Computed values

[transition-state theory on RPBE] single Ir adatom on a pseudomorphic monolayer Ir film on Cu(111) (remark: not checked against measurements; the adatom is partly embedded, or the surface buckles under it; the added element's arrangement is assumed; the prefactor is assumed, and may be tenfold off): rate per path of hopping in the easiest direction (25 °C) = 2.5e+06 s⁻¹, rate per path of hopping in the easiest direction (100 °C) = 6.1e+07 s⁻¹, rate per path of hopping in the easiest direction (250 °C) = 2.5e+09 s⁻¹, rate per path of hopping in the easiest direction (400 °C) = 2.1e+10 s⁻¹
[transition-state theory on RPBE with r2SCAN+rVV10's prefactor] adsorbed Ru monomer on a pseudomorphic Nb double layer on W(110) (remark: not checked against measurements; the added element's arrangement is assumed): rate per path of hopping in the easiest direction (25 °C) = 360000 s⁻¹, rate per path of hopping in the easiest direction (100 °C) = 7.5e+06 s⁻¹, rate per path of hopping in the easiest direction (250 °C) = 2.4e+08 s⁻¹, rate per path of hopping in the easiest direction (400 °C) = 1.7e+09 s⁻¹